* MgMn6Al2GaAs3 [P-6m2]: PET-OMat-S (machine-learned potential) Debye temperature from elastic constants 455.6 K
* Pb₃SnSe₄, two-dimensional crystal: GGA-PBEsol (remark: doubtful) electron affinity χ 3.44 eV